Computed values

transition-state theory on ωB97M-V//r2SCAN+rVV10 predicts that the reaction O-H* + SiH3Me → O-SiH2Me* + H2 (SiH3Me = methylsilane) on OH-terminated amorphous Al2O3 (7.2 OH nm⁻²) (in-plane cell area 1.11 nm², pressure of the gas 10 Pa) (remark: r2SCAN+rVV10 missed its lab check on sticking probabilities; a higher saddle may lie on the way; one patch of a glass that a learned potential made; other bonds change too; the slab has a lower form) has a lg(k_rev/s⁻¹), T = 250 °C of -1.9 and a lg of the reactive collision probability at the surface at 250 °C of -9.0.
transition-state theory on rev-vdW-DF2//r2SCAN+rVV10 gives the reaction MoCl5 → MoCl5* (between the inhibitors) at a full inhibitor layer of ethanol (bound by EtOH → C2H5O* + ½ H2; 6.7 per nm²), less one molecule per cell, on clean W(110) surface (in-plane cell area 1.48 nm², pressure of the gas 10 Pa) (remark: not checked against measurements; each molecule is taken to wait as the bound ion; from a constrained structure, not a true saddle; the inhibitors move aside, over an unknown barrier; the reference layer relaxed to a lower form; the top may be a constrained point on the way into the layer; with estimated vibrations) a lg(k_rev/s⁻¹), T = 400 °C of -6.6 and a lg of the reactive collision probability at the surface at 400 °C of -0.1.
transition-state theory on r2SCAN+rVV10 predicts that the reaction Hf(NMe2)4 → C8H23HfN4* + H* (by C-H scission; Hf(NMe2)4 = tetrakis(dimethylamido)hafnium) at a full inhibitor layer of 3-hexyne (bound by hexyne → C6H9* + ½ H2; 3.0 per nm²) on clean Pt(111) surface (in-plane cell area 1.67 nm², pressure of the gas 10 Pa) (remark: not checked against measurements; a product has no bond to the surface, and might desorb; with estimated vibrations) has a lg(k_rev/s⁻¹), T = 250 °C of 9.0.
transition-state theory on rev-vdW-DF2//r2SCAN+rVV10 gives the reaction InMe3 → InMe2* + Me* (InMe3 = trimethylindium) at a full inhibitor layer of (dimethylamino)trimethylsilane (bound by SiMe3(NMe2) → SiC5H14N* + ½ H2; 2.0 per nm²) on clean Mo(110) surface (in-plane cell area 1.54 nm², pressure of the gas 10 Pa) (remark: not checked against measurements; from a constrained structure, not a true saddle; other bonds change too; the inhibitors move aside, over an unknown barrier; the top may be a constrained point on the way into the layer; with estimated vibrations) a lg(k_rev/s⁻¹), T = 250 °C of -8.0.
transition-state theory on r2SCAN+rVV10 gives the reaction CoCp(CO)2 → Co(C5H5)(CO)* + CO* (CoCp(CO)2 = dicarbonyl(cyclopentadienyl)cobalt) at a full inhibitor layer of (dimethylamino)trimethylsilane (bound by SiMe3(NMe2) → SiC5H14N* + ½ H2; 1.9 per nm²), less one molecule per cell, on clean Ru(0001) surface (in-plane cell area 1.57 nm², pressure of the gas 10 Pa) (remark: not checked against measurements; with estimated vibrations) a lg(k_rev/s⁻¹), T = 250 °C of 9.3 and a lg of the reactive collision probability at the surface at 250 °C of 0.0.
transition-state theory on optB88-vdW//r2SCAN+rVV10 gives the reaction Hf(NMe2)4 → C8H23HfN4* + H* (by C-H scission; Hf(NMe2)4 = tetrakis(dimethylamido)hafnium) at a full inhibitor layer of diethyl sulfide (bound by Et2S → C4H9S* + ½ H2; 2.7 per nm²) on bare Cu(111) (1.48 nm² cell, gas at 10 Pa) (remark: not checked against measurements; a product has no bond to the surface, and might desorb; the inhibitors move aside, over an unknown barrier; with estimated vibrations) a lg(k_rev/s⁻¹), T = 250 °C of 10.4.
transition-state theory on r2SCAN+rVV10 gives the reaction O-H* + Hf(NMe2)4 → O-Hf(NMe2)3* + HNMe2 (Hf(NMe2)4 = tetrakis(dimethylamido)hafnium) at a full inhibitor layer of acetic acid (bound by AcOH + OH* → C2H3O2* + H2O; 4.1 per nm²), less one molecule per cell, on amorphous MoO3 surface bearing 4.1 OH groups per square nanometer, a model of the native oxide on Mo metal (in-plane cell area 1.46 nm², pressure of the gas 10 Pa) (remark: not checked against measurements; a structure isn't fully relaxed; from a constrained structure, not a true saddle; one patch of a glass that a learned potential made; the reference layer relaxed to a lower form; the true top may be higher; with estimated vibrations) a lg(k_rev/s⁻¹), T = 250 °C of 2.1 and a lg of the reactive collision probability at the surface at 250 °C of 0.0.
transition-state theory on ωB97M-V//r2SCAN+rVV10 gives the reaction C4H10O3P* + H2O → BuPO3H2 + OH* at a full inhibitor layer of butylphosphonic acid (bound by BuPO3H2 + OH* → PC4H10O3* + H2O; 3.3 per nm²) on OH-terminated amorphous HfO2 (6.7 OH nm⁻²) (in-plane cell area 1.19 nm², pressure of the gas 10 Pa) (remark: r2SCAN+rVV10 missed its lab check on layers' densities and losses; one patch of a glass that a learned potential made; the saddle may be that of another motion) a lg(k_rev/s⁻¹), T = 250 °C of 11.9 and a lg of the reactive collision probability at the surface at 250 °C of -17.6.
transition-state theory on HSE06-D3(BJ)//r2SCAN+rVV10 gives the reaction N-H* + SiMe2Cl2 → N-SiMe2Cl* + HCl (SiMe2Cl2 = dichlorodimethylsilane) on a-Si3N4 surface bearing 4.3 NH2 groups and 4.3 NH groups per nm² (in-plane cell area 1.16 nm², pressure of the gas 10 Pa) (remark: r2SCAN+rVV10 missed its lab check on sticking probabilities; its edge-sharing tetrahedra may be unusually reactive; one patch of a glass that a learned potential made; other bonds change too; the adsorbed by-product has given its proton to another atom; the slab has a lower form) a lg(k_rev/s⁻¹), T = 250 °C of -1.3.
transition-state theory on rev-vdW-DF2//r2SCAN+rVV10 predicts that the reaction MoO2Br2 → MoO2Br* + Br* on clean Co(0001) surface (in-plane cell area 0.84 nm², pressure of the gas 10 Pa) (remark: this method missed its lab check on sticking probabilities) has a lg(k_rev/s⁻¹), T = 250 °C of 10.5.
transition-state theory on r2SCAN+rVV10 predicts that the reaction C4H9S* + H2 → BuSH + H* at a full inhibitor layer of butanethiol (bound by BuSH + OH* → C4H9S* + H2O; 4.1 per nm²) on amorphous WO3 with 4.1 OH per nm² (a model of tungsten's native oxide) (1.46 nm² cell, gas at 10 Pa) (remark: this method missed its lab check on layers' densities and losses; one patch of a glass that a learned potential made) has a lg(k_rev/s⁻¹), T = 250 °C of 7.2 and a lg of the reactive collision probability at the surface at 250 °C of -16.6.
transition-state theory on optB88-vdW//r2SCAN+rVV10 predicts that the reaction O-H* + MoOF4 → O-MoOF3* + HF on OH-terminated amorphous Ta2O5 (4.7 OH nm⁻²) (in-plane cell area 1.27 nm², pressure of the gas 10 Pa) (remark: r2SCAN+rVV10 missed its lab check on sticking probabilities; a lower path may exist; a proton moves first, over the path's highest saddle; one patch of a glass that a learned potential made; the slab has a lower form; with estimated vibrations) has a lg(k_rev/s⁻¹), T = 250 °C of 6.8 and a lg of the reactive collision probability at the surface at 250 °C of 0.0.
transition-state theory on rev-vdW-DF2//r2SCAN+rVV10 predicts that the reaction Si2Cl6 → SiCl3* + SiCl3* on clean TiN(100) (in-plane cell area 1.16 nm², pressure of the gas 10 Pa) (remark: this method missed its lab check on sticking probabilities; with estimated vibrations) has a lg(k_rev/s⁻¹), T = 250 °C of 6.8.
transition-state theory on r2SCAN+rVV10 predicts that the reaction O-H* + Mo(PhEt)2 → O-Mo(PhEt)(PhEt·H)* (Mo(PhEt)2 = bis(ethylbenzene)molybdenum) at a full inhibitor layer of trimethoxy(propyl)silane (bound by Si(nPr)(OMe)3 + H* → SiC5H13O2* + CH4O; 2.8 per nm²), less one molecule per cell, on amorphous SiO2 with 4.1 OH per nm² (1.45 nm² cell, gas at 10 Pa) (remark: not checked against measurements; a spectator ligand has slipped on or left its metal; an unconfirmed saddle; one patch of a glass that a learned potential made; the slab has a lower form; with estimated vibrations) has a lg(k_rev/s⁻¹), T = 250 °C of 9.0.
transition-state theory on optB88-vdW//r2SCAN+rVV10 predicts that the reaction HfCpCl3 → Hf(C5H5)Cl2* + Cl* (HfCpCl3 = trichloro(cyclopentadienyl)hafnium) on hydroxylated monoclinic ZrO2(-111), with 4.5 bridging OH per nm² (1.33 nm² cell, gas at 10 Pa) (remark: r2SCAN+rVV10 missed its lab check on sticking probabilities) has a lg(k_rev/s⁻¹), T = 250 °C of 3.8.
transition-state theory on optB88-vdW//r2SCAN+rVV10 predicts that the reaction Ru(cymene)(chd) → C16H21Ru* + H* (by C-H scission; Ru(cymene)(chd) = (1,3-cyclohexadiene)(p-cymene)ruthenium) on bare C54 TiSi2(001) surface (in-plane cell area 1.57 nm², pressure of the gas 10 Pa) (remark: r2SCAN+rVV10 missed its lab check on sticking probabilities; a higher saddle may lie on the way; the slab has a lower form) has a lg(k_rev/s⁻¹), T = 250 °C of 7.1 and a lg of the reactive collision probability at the surface at 250 °C of 0.0.
transition-state theory on HSE06-D3(BJ)//r2SCAN+rVV10 gives the reaction Si-H* + MoOCl4 → Si-(MoOCl4·H)* on 4H-SiC(0001) with 1 ML of H (one atop each surface Si) (in-plane cell area 0.98 nm², pressure of the gas 10 Pa) (remark: r2SCAN+rVV10 missed its lab check on sticking probabilities; on the hexagonally stacked one of this polytype's two terraces) a lg(k_rev/s⁻¹), T = 250 °C of -3.5.
transition-state theory on rev-vdW-DF2//r2SCAN+rVV10 predicts that the reaction O-H* + MoOF4 → O-MoOF3* + HF on Cu2O(100) with 5.6 bridging OH/nm² (model of native copper oxide) (in-plane cell area 1.43 nm², pressure of the gas 10 Pa) (remark: this method missed its lab check on sticking probabilities; a lower path may exist) has a lg(k_rev/s⁻¹), T = 250 °C of 9.1 and a lg of the reactive collision probability at the surface at 250 °C of -0.1.
transition-state theory on r2SCAN+rVV10 predicts that the reaction O-H* + HfCl4 → O-HfCl3* + HCl on a-Si2N2O with NH2, OH and NH surface densities of 1.7, 3.4 and 3.4 nm⁻² (in-plane cell area 1.18 nm², pressure of the gas 10 Pa) (remark: this method missed its lab check on sticking probabilities; its edge-sharing tetrahedra may be unusually reactive; one patch of a glass that a learned potential made; the adsorbed by-product has given its proton to another atom; the saddle may be that of another motion; the slab has a lower form) has a lg(k_rev/s⁻¹), T = 250 °C of 10.9.